Compound, Symmetry, Functional, Result
ordered Ta0.5Nb0.5C, "I41/amd, No. 141", DFT (r2SCAN), bulk modulus B 326 GPa
Hf3Sc2B2C4, "Cmcm, No. 63", DFT (r2SCAN), formation energy per atom -0.9 eV per atom